{"formula": "α-calcium digermanide", "xc": "DFT (LDA)", "shear modulus (Hill average) [GPa]": 38.31, "Young's modulus (Hill average) [GPa]": 94.16, "energy relative to the R-3m structure [meV/atom]": 0.49, "Poisson's ratio (Hill average)": 0.229, "longitudinal speed of sound in a polycrystal [km/s]": 4.868, "transverse speed of sound in a polycrystal [km/s]": 2.886}